With r²SCAN+rVV10 with HSE06 band edges, we obtain for a K substitutional on Ba in BaLaAuSeS₂ (Cmcm) (at the chemical potential limit most favorable to the defect) (remark: further charges may be stable) a formation energy with Fermi level in mid gap of -0.18 eV. With r²SCAN with HSE06 band edges, we obtain for H in an interstitial position in Mg₂GeS₄ (Pnma) (at the chemical potential limit most favorable to the defect) a formation energy with Fermi level in mid gap of 1.50 eV.